Calculated properties

At the r2SCAN+rVV10 level, the removal of one surface atom as SiS(g) on (010)-oriented NiSi (Pnma axes, b shortest) with 3.5 sulfur atoms per square nanometer adsorbed on its previously bare surface (1.13 nm² slab cell) (remark: not checked against measurements; a rebuilt layer, which a real surface needn't reach; an upper bound; the starting surface has a lower form) shows a removal energy (at the easiest site found, with any ligands taken from the surface) of 5.17 eV.

At the DFT-r2SCAN level, an O atom (bonded to 1 Ga and 2 Zn at 1.86 to 2.00 Å) in amorphous Ga-Zn mixed oxide with a molar Ga-to-Zn ratio of 2:1 (pristine structure from quench run 7) (remark: such values missed their lab check; a learned potential made the glass) shows a quadrupole coupling C_Q of ¹⁷O of -3.38 MHz and a field-gradient asymmetry η of 0.87.

At the LAK on r2SCAN geometries level, a Ga atom (bonded to 4 O; 3.93 Å from the defect) at interstitial H (charge -1; as H on metal; nearest metals Ga at 1.8 Å, In at 2.0 Å, In at 2.1 Å, Ga at 3.0 Å and Ga at 3.6 Å) in amorphous In-Ga mixed oxide with a molar In-to-Ga ratio of 1:2 (remark: such values missed their lab check; a learned potential made the glass; usually not the lowest form at this charge) shows a quadrupole coupling C_Q of ⁷¹Ga of 22.7 MHz.

At the transition-state theory on HSE06-D3(BJ)//r2SCAN+rVV10 level, the reaction O-GeH3* + O3 → O-GeH2(OOOH)* (oxidant's insertion; following O-H* + Ge2H6 → O-GeH3* + GeH4; the grafted Ge is bonded to one O of the surface; GeH3 = germyl) on α-cristobalite SiO2(101) with 4.9 single Si-OH groups per nm² (in-plane supercell area 1.63 nm²) (remark: not checked against measurements; one determinant describes ozone poorly) shows a log10 of the rate constant of crossing the barrier in s⁻¹ (from the adsorbed state, 300 °C) of 8.8 and a log10 of the rate constant of crossing the barrier in s⁻¹ (from the adsorbed state, 400 °C) of 9.2.

According to harmonic transition-state theory on r2SCAN+rVV10//rev-vdW-DF2, Al(CH3)2Cl* → Al(CH3)2* + Cl* on Al/Ni-terminated NiAl(110) with 3.0 Me-amd per nm² (1.64 nm² cell, Me-amd: N,N'-dimethylacetamidinate) (remark: the same calculation in rev-vdW-DF2 missed its lab check on clean surfaces' barriers; may be too fast, as any rise to the separated fragments isn't counted) has a log10 of the forward rate constant in s⁻¹ (200 °C) of 2.0, a log10 of the forward rate constant in s⁻¹ (300 °C) of 3.4, a log10 of the forward rate constant in s⁻¹ (400 °C) of 4.4 and a log10 of the reaction probability per collision from the gas (300 °C, if the layer doesn't block it) of -9.1.

According to r2SCAN+rVV10, the etch step *Al + *OH + HCl(g) + H2O(g) → *Al-Cl + H2O(g) + H2O(g) (HCl turning OH into H2O, with H2O as the proton's relay) on (0001)-oriented AlN whose top aluminum layer is 75% OH-capped and 25% H2O-capped (A_cell = 1.00 nm²) (remark: not checked against measurements; the polar slab has an unscreened field; the surface is metastable, as it has a lower form) has a co-adsorption energy of both molecules before reaction (negative if bound) of -1.07 eV.

At the RPBE//r2SCAN+rVV10 level, the reaction Si3H8(g) + H* → SiH3* + Si2H6(g) (exchange with a surface group; the two bonds swap partners) at a surface Sn atom next to Ge on H-terminated Ge(001)-(2×1) (in-plane supercell area 2.56 nm²) (remark: not checked against measurements) shows an adsorption energy before reaction (negative if bound) of 0.43 eV, a reaction energy (from the separated reactants to the separated products) of -0.31 eV, a reaction energy (from the separated reactants to the adsorbed products, before desorption) of -0.02 eV and a desorption energy of the gaseous product of -0.29 eV.

At the PBEsol on r2SCAN geometries level, interstitial F (2.1 Å into the orthorhombic Hf0.5Zr0.5O2 from the electrode's outer plane that the polarization points away from; nearest its centre are F at 0.0 Å, Ti at 2.1 Å and Zr at 2.1 Å) in a stack of orthorhombic Hf0.5Zr0.5O2 between TiN(111) electrodes with 5.6 more O per nm² (remark: atoms' shifts narrowly missed their lab check; one small model of the interface; the oxide has a head-to-head domain wall) shows an initial-state Ti 2p binding-energy shift caused by the defect (one atom 2.1 Å from the defect's centre) of -0.15 eV, an initial-state Zr 3d binding-energy shift caused by the defect (one atom 2.1 Å from the defect's centre) of 0.01 eV, an initial-state Zr 3d binding-energy shift caused by the defect (one atom 2.2 Å from the defect's centre) of -0.27 eV, an initial-state O 1s binding-energy shift caused by the defect (one atom 2.3 Å from the defect's centre) of -0.60 eV, an initial-state O 1s binding-energy shift caused by the defect (one atom 2.4 Å from the defect's centre, the lower in value of 2 sorts there) of -0.49 eV and an initial-state O 1s binding-energy shift caused by the defect (one atom 2.4 Å from the defect's centre, the higher in value of 2 sorts there) of -0.25 eV.

According to transition-state theory with Eckart tunneling on CCSD(T)//ωB97X-D3(BJ), the gas-phase addition WO2Cl2 + H2S → WO(OH)(SH)Cl2 (remark: not checked against measurements; may be far slower at low pressure; its basis overbinds saddles with such heavy atoms, so the barrier is probably too low) has a log10 of the rate constant in cm³ molecule⁻¹ s⁻¹ (100 °C, high-pressure limit) of -23.7, a log10 of the rate constant in cm³ molecule⁻¹ s⁻¹ (200 °C, high-pressure limit) of -21.7, a log10 of the rate constant in cm³ molecule⁻¹ s⁻¹ (300 °C, high-pressure limit) of -20.3 and a log10 of the rate constant in cm³ molecule⁻¹ s⁻¹ (400 °C, high-pressure limit) of -19.3.

At the optB88-vdW//rev-vdW-DF2 level, Rh(Me-amd)(CO)2 adsorbed on Rh(111) precovered with 5.1 C2H5 per nm² (1.57 nm² cell, Me-amd: N,N'-dimethylacetamidinate) (remark: the same calculation in rev-vdW-DF2 missed its lab check on clean surfaces; a ligand is bound by another atom than usual) shows an adsorption energy (negative if bound) of -1.58 eV and a change in adsorption energy from the clean surface (positive if weaker) of 1.93 eV.

At the TASK level, H-decorated O vacancy near the interface of amorphous ZrO2 on amorphous Al2O3 (0.9 Å deep in a-Al2O3, measured from interface 1) (remark: one site in one model; a nearby site is lower; a lower state of another sort isn't counted; the same calculation in HSE06 missed its lab check) shows a transition level above valence band of amorphous ZrO2 (+1/0) of 4.33 eV.

According to DD-PBE0 on HSE06 geometries, the La–Si complex (La_Zr–Si_Zr) in monoclinic ZrO2 (charge 0, spin 1/2, about C1 symmetry, nucleus: Zr with 7 O at 2.08 to 2.27 Å, 2.27 Å from the atom with the most spin) (remark: a lower, rearranged state exists) has a quadrupole coupling eQVzz/h of ⁹¹Zr of -35.1 MHz and a net spin on the atom (in its Voronoi cell) of -0.014 electrons.